compound  symmetry  case  method  net spin on all the Pd atoms [electrons]  net spin on all the Si atoms [electrons]
diamond cubic Si  Fd-3m  Pd on Si's site, charge +1, spin 1/2, about C3v symmetry  PBEsol on HSE06 geometries  0.16  0.84